Simulation summary

With PBE0@PBE, we obtain for SiBr4 [P21/c] (at 0.5 GPa) a calculated lowest direct bandgap of 6.226 eV.